We ran DFT (r2SCAN) on an O atom (bonded to 3 Ga; 3.22 Å from the defect) at an O vacancy (charge +2; the missing O was bonded to 3 Ga; nearest metals Ga at 1.6 Å, Ga at 2.4 Å, Ga at 3.1 Å, In at 3.3 Å and Ga at 3.6 Å) in In-Ga-O in the amorphous phase (In:Ga at. ratio 1:5) (remark: such values missed their lab check; a learned potential made the glass; includes a lasting rearrangement of the glass) and found that its C_Q (e²qQ/h) of ¹⁷O is 5.07 MHz and its electric-field-gradient (EFG) asymmetry η is 0.80.
When an O atom (bonded to 3 In and 1 Zn; 3.24 Å from the defect) at an O vacancy (charge +2; the missing O was bonded to 3 In; nearest metals In at 1.9 Å, In at 2.2 Å, In at 2.5 Å, In at 3.0 Å and In at 3.2 Å) in In-Zn-O in the amorphous phase (In:Zn at. ratio 2:1) is calculated with HSE06 on r²SCAN geometries (remark: such values missed their lab check; a learned potential made the glass), the C_Q (e²qQ/h) of ¹⁷O is -2.23 MHz.